Task: estimate the RPBE result for Ta impurity at the Σ7 (321)[-111] symmetric tilt grain boundary of face-centered cubic Cu (one solute atom per 0.96 nm²) (remark: only its sign in r2SCAN was checked against measurements).
Answer: Rice-Wang change in cleavage work per impurity atom (negative when embrittling), impurity at its minimum-energy site on either cleaved surface 0.15 eV